DFT results

We ran DFT (r2SCAN) on Fe₇Co [Immm] and found that its wavelength of the dip in reflectivity is 410 nm and its reflectivity at the dip is 49 %.
We ran DFT (r2SCAN) on Ti₆CP₂ [P6̄2m] and found that its wavelength of the dip in reflectivity is 460 nm and its reflectivity at the dip is 41 %.
When HfNiRuAl [F-43m] is calculated with DFT (r2SCAN), the wavelength of the dip in reflectivity is 550 nm and the reflectivity at the dip is 41 %.
When La₂Pd₃AgZn₄ [P4̄m2] is calculated with DFT (r2SCAN), the wavelength of the dip in reflectivity is 390 nm and the reflectivity at the dip is 44 %.
We ran DFT (r2SCAN) on GaAlBi [P2₁/m] and found that its wavelength of the dip in reflectivity is 490 nm and its reflectivity at the dip is 66 %.
When LaMgIrSi2 [I-4m2] is calculated with DFT (r2SCAN), the wavelength of the dip in reflectivity is 460 nm and the reflectivity at the dip is 41 %.
We ran DFT (r2SCAN) on RbCo₂As₂ [I4/mmm] and found that its wavelength of the dip in reflectivity is 530 nm and its reflectivity at the dip is 33 %.
We ran DFT (r2SCAN) on YZnIn [P6̄m2] and found that its wavelength of the dip in reflectivity is 590 nm and its reflectivity at the dip is 42 %.
We ran DFT (r2SCAN) on Y₂Zn₂Sn [Cmmm] and found that its wavelength of the dip in reflectivity is 460 nm and its reflectivity at the dip is 47 %.
When YZrGa [I4/mmm] is calculated with DFT (r2SCAN), the wavelength of the dip in reflectivity is 470 nm and the reflectivity at the dip is 37 %.
When Ba₃Ni₂Sb₄ [C2/m] is calculated with r2SCAN+rVV10, the wavelength of the dip in reflectivity is 410 nm and the reflectivity at the dip is 32 %.
We ran DFT (r2SCAN) on Y3IrPd2In3 [P-62m] and found that its wavelength of the dip in reflectivity is 510 nm and its reflectivity at the dip is 44 %.
We ran DFT (r2SCAN) on LaRu2Al2B [P4/mmm] and found that its wavelength of the dip in reflectivity is 700 nm and its reflectivity at the dip is 41 %.
We ran DFT (r2SCAN) on Heusler Co2HfSn [Fm-3m] and found that its wavelength of the dip in reflectivity is 520 nm and its reflectivity at the dip is 45 %.
We ran DFT (r2SCAN) on YMnGe₃ [P6₃/mmc] and found that its wavelength of the dip in reflectivity is 490 nm and its reflectivity at the dip is 51 %.
We ran DFT (r2SCAN) on Sc10C3Sb4 [I4/mmm] and found that its wavelength of the dip in reflectivity is 660 nm and its reflectivity at the dip is 29 %.